Computed values

compound & system & theory & remark & energy of the transition state relative to the gas-phase reactant [eV] \\
\hline
reaction Zn(C2H5)2* → Zn(C2H5)* + C2H5* on Ru(0001) precovered with 3.1 Me-amd per nm² & 1.59 nm² cell, Me-amd: N,N'-dimethylacetamidinate & RPBE//rev-vdW-DF2 & any barrier to entering the layer is left out & 2.19 \\
reaction HI* → H* + I* on Mo(110) precovered with 1.1 PhMe per nm² & simulation cell of 1.75 nm² in the surface plane & r2SCAN+rVV10//rev-vdW-DF2 & the same calculation in rev-vdW-DF2 missed its lab check on clean surfaces' barriers; any barrier to entering the layer is left out & -0.90 \\